Calculated properties

crystal & symmetry & theory & wavenumber of the lowest-lying q = 0 optical phonon computed with an ML potential (negative for an unstable mode) [cm-1] & MLIP highest zone-center phonon frequency without the non-analytical correction [cm-1] & MLIP-predicted frequency of the softest cell-doubling mode (negative for an unstable mode) [cm-1] & most negative phonon frequency (MLIP, 0 if no imaginary modes) [cm-1] & maximum phonon frequency (machine-learning potential) [cm-1] & average phonon frequency from a machine-learning interatomic potential [cm-1] \\
\hline
ZrRu3C & Pm-3m & a learned potential, harmonic, on a structure that the potential relaxed and DFT didn't & 171 & 562 & 127 & 0 & 750 & 277 \\
Sc3Sb2Se & Immm & a learned potential, harmonic, on a structure that the potential relaxed and DFT didn't & 60 & 253 & 47 & 0 & 253 & 157 \\
Al2GeTe & I-42d & a learned potential, harmonic, on a structure that the potential relaxed and DFT didn't & 74 & 397 & 56 & 0 & 411 & 207 \\
GeSb2O5 & Cmc21 & a learned potential, harmonic, on a structure that the potential relaxed and DFT didn't & 47 & 941 & 27 & 0 & 954 & 353 \\